DFT results

DFT (PBEsol) gives AlB₃As₄ in P4̄3m a calculated smallest direct gap of 0.777 eV.

DFT (PBE) gives TiSi₂O₆ in C222 (at the lattice parameters of GeSi₂O₆) a calculated E_g of 4.31 eV.